Computed values

We ran LDA on La2Ag4InGa (R-3m) and found that its unit-cell parameter a is 4.922 Å, its cell parameter along the c axis is 24.17 Å, its ρ is 8.781 g/cc and its ⟨dNN⟩ is 2.994 Å.
When wurtzite gallium mononitride (P63mc, no. 186) (biaxially strained by -1.5% in the (0001) plane) is calculated with PBE, the unit-cell parameter a is 3.170 Å, the cell parameter along the c axis is 5.279 Å, the ρ is 6.053 g/cc, the ⟨dNN⟩ is 1.949 Å, the minimum first-shell coordination distance d_min of Ga is 1.949 Å and the maximum first-shell Ga–neighbour separation r_max is 1.970 Å. Experimentally, unstrained GaN (P63mc) has a = 3.18, c = 5.16 Å. Experimentally, unstrained GaN (hexagonal, P63mc) has a density of 6.1 g/cm³ (293 K).
When In3AlP2Sb2 (R3m, no. 160) (+1% [11-20] uniaxial strain) is calculated with PBEsol, the unit-cell parameter a is 4.300 Å, the cell parameter along the c axis is 42.53 Å, the ρ is 4.917 g/cc, the ⟨dNN⟩ is 2.609 Å, the minimum first-shell coordination distance d_min of Sb is 2.668 Å and the maximum first-shell Sb–neighbour separation r_max is 2.785 Å.
We ran PBEsol on Au2CuSn3 (P-3m1) (-0.75% uniaxial strain along [0001]) and found that its unit-cell parameter a is 4.277 Å, its cell parameter along the c axis is 15.92 Å, its ρ is 10.71 g/cc, its ⟨dNN⟩ is 2.693 Å, its minimum first-shell coordination distance d_min of Au is 2.572 Å and its maximum first-shell Au–neighbour separation r_max is 2.842 Å.